Simulation summary

Cl on O's site in amorphous In-Ga-Zn oxide (In:Ga:Zn = 5:1:6), at an O site originally bonded to In at 2.14 Å, In at 2.20 Å, In at 2.21 Å / HSE06 (relaxed in HSE06) (remark: a learned potential made the glass; not checked against measurements; one site in one model; includes a lasting rearrangement of the glass) / Fermi level, counted upwards from the conduction band minimum, at which the ion takes two electrons and parts into a neutral O vacancy and a distant ion (charge +1): 0.40 eV
amorphous SiO2 surface at a coverage of 4.1 OH per nm², surface O atom (bonded to Si, and to Mo of the adsorbate; 0.4 Å below the adsorbate-free surface's top heavy atom) beside the adsorbed product of the step O-H* + O-MoCl4* → (O)2MoCl3* + HCl (earlier: MoCl5 binds at O-H and loses Cl as HCl), surface coverage 0.69 nm⁻² / PBEsol ΔSCF on r2SCAN+rVV10 geometries (remark: its lab check passed, but had no case like this; one small patch, and a learned potential made the glass; the surface is metastable, as it has a lower form; the product may have lower forms) / core-level O 1s binding energy (from the vacuum level of the adsorbate-free surface, calibrated to one measured line): 538.00 eV / core-level O 1s binding-energy shift (relative to the substrate's own line): -0.16 eV
a-In–Ga–Zn–O with cation ratio In:Ga:Zn = 1:4:1, Ga atom (bonded to 5 O; to 4 O without the defect; 3.27 Å from the defect) at interstitial H (charge -1; as a hydroxyl; nearest metals Ga at 2.4 Å, Ga at 2.7 Å, In at 2.8 Å, In at 3.0 Å and Ga at 3.1 Å) / HSE06 on r2SCAN geometries (remark: such values missed their lab check; a learned potential made the glass; metals trap two of the electrons, and in HSE06 such forms are almost never as stable as charge +1; the sign means little, as η is near 1) / quadrupole coupling C_Q of ⁷¹Ga: -16.8 MHz
hydrogen transfer from adsorbed Ta(CH3)2 to the N-terminated ε-TaN(10-11) surface to form adsorbed Ta(CH2)(CH3) / harmonic transition-state theory on rev-vdW-DF2 (remark: this method missed its lab check on barriers) / log10 of the forward rate constant in s⁻¹ (200 °C): 9.9 / log10 of the forward rate constant in s⁻¹ (300 °C): 10.5 / log10 of the forward rate constant in s⁻¹ (400 °C): 10.9 / log10 of the backward rate constant in s⁻¹ (300 °C, per site at unit coverages): 4.1
Si2Cl6(ads) → SiCl2SiCl3(ads) + Cl(ads) on Si-terminated Mo3Si(110), CO-precovered at 3.0 nm⁻², slab area 1.35 × 10⁻¹⁴ cm² per cell / harmonic transition-state theory on r2SCAN+rVV10//rev-vdW-DF2 (remark: the same calculation in rev-vdW-DF2 missed its lab check on clean surfaces' barriers; DFT didn't follow the whole path; may be too fast, as any rise to the separated fragments isn't counted) / log10 of the forward rate constant in s⁻¹ (200 °C): 10.7 / log10 of the forward rate constant in s⁻¹ (300 °C): 10.9 / log10 of the forward rate constant in s⁻¹ (400 °C): 11.0
amorphous In-Zn mixed oxide with a molar In-to-Zn ratio of 1:2, Zn atom (neighbours O at 1.95, 1.98, 2.03, 2.10 and 2.46 Å; nearest metal Zn at 2.70 Å), quenched, defect-free, sample ID 3 / r2SCAN ΔSCF (remark: not checked against measurements; a learned potential made the glass) / core-level Zn 2p binding-energy shift (relative to its element's mean in the defect-free film): 0.03 eV
Ta(110) with 0.8 F per nm² on its terrace, etch step *TaOF + *F → TaOF2(g) (the Ta is an adatom, and takes F from the terrace), 1.23 nm² cell / RPBE//r2SCAN+rVV10 (remark: not checked against measurements; its electronic state is in doubt; the product is barely a minimum) / reaction energy (to the adsorbed products, before desorption): 0.68 eV
gaseous As(OH)(OiPr)2⁺, doublet, cation of: hydroxydiisopropoxyarsine / ωB97X-D3(BJ) / lowest Hirshfeld spin population on one isopropoxo ligand: 0.19 / highest Hirshfeld spin population on one isopropoxo ligand: 0.23
the aqueous cleavage of the Si-Si bond of Si(OH)3-Si(SiH3)2GeH3 (a cluster model of SiGe) by OH⁻, 3 further explicit waters, etchant at 1 mol/L, associative path / LC-ωPBE-D3(BJ)/SMD//B3LYP-D4 (remark: this method missed its lab check; in ωB97M-V/SMD it lies below a neighboring minimum, so is no barrier from that side) / Gibbs energy of the second transition state relative to the separated reactants (Si-Si breaks, 25 °C): 24.9 kJ/mol
Ge–O bond cleavage in Ge(OH)-OGeOH (a cluster model of GeO) by OH⁻ in aqueous solution, associative pathway, 3 additional explicit waters, etchant concentration 1 mol/L / ωB97M-V/SMD//B3LYP-D4 (remark: this method missed its lab check) / gas-phase electronic part of the Gibbs energy barrier at 25 °C: 77.8 kJ/mol / continuum solvation part of the Gibbs energy barrier at 25 °C: 1.0 kJ/mol / zero-point part of the Gibbs energy barrier at 25 °C: -4.8 kJ/mol / thermal enthalpy part of the Gibbs energy barrier at 25 °C: -1.2 kJ/mol / entropic (-TΔS) part of the Gibbs energy barrier at 25 °C: 0.1 kJ/mol
normal spinel magnesium aluminum oxide, silicon substituting for aluminum (SiAl), at the chemical-potential limit giving the lowest formation energy, Δμ(Si) = 0 eV, Δμ(Al) = -1.44 eV (elemental references) / r2SCAN with HSE06 band edges (remark: not checked against measurements) / formation energy with Fermi level at valence band top (charge +1): -3.77 eV / formation energy with Fermi level at valence band top (charge -1): 10.20 eV / formation energy with Fermi level in mid gap: -0.18 eV
periclase (magnesia), gallium-titanium pair (GaMg–TiMg), charge -1, spin 1, about C2v symmetry, nucleus: Ga with 6 O at 2.18 to 2.43 Å, part of the defect, 2.74 Å from the atom with the most spin / HSE06 hybrid DFT / quadrupole coupling eQVzz/h of ⁶⁹Ga: -15.5 MHz / field-gradient asymmetry η: 0.15 / net spin on the atom (in its Voronoi cell): -0.005 electrons / net s spin on the atom (in its PAW sphere): -0.034 electrons / net p spin on the atom (in its PAW sphere): 0.008 electrons / net d spin on the atom (in its PAW sphere): 0.003 electrons
gaseous Mg(OEt)2, name: diethoxomagnesium / binary-encounter-Bethe (BEB) theory on G0W0 levels//ωB97X-D3(BJ) (remark: this method missed its lab check) / peak total electron-impact ionization cross section: 18.5 Å²
cubic trinickel silicide (Ni3Si) (Pm-3m), L12-ordered, fully relaxed [110] tensile test / r2SCAN meta-GGA (remark: not checked against measurements; approximate; only a few wavevectors were tested) / true stress at the first instability (by a soft phonon): 9.35 GPa / engineering tensile strain at the first instability: 3.7 %
Ga2O3 in the amorphous phase, O atom (bonded to 3 Ga; 3.21 Å from the defect) at an O vacancy (charge +2; the missing O was bonded to 4 Ga; nearest metals Ga at 2.1 Å, Ga at 2.1 Å, Ga at 2.3 Å, Ga at 2.4 Å and Ga at 3.1 Å) / HSE06 on r2SCAN geometries (remark: such values missed their lab check; a learned potential made the glass) / quadrupole coupling C_Q of ¹⁷O: 6.89 MHz
C diffusion along the Σ13 (320)[001] symmetric tilt grain boundary in fcc Cu / DFT (PBEsol) (remark: the same calculation in r2SCAN missed its lab check) / migration barrier of the interstitial C (along [001]): 0.79 eV / migration barrier of the interstitial C (along [2-30]): 1.28 eV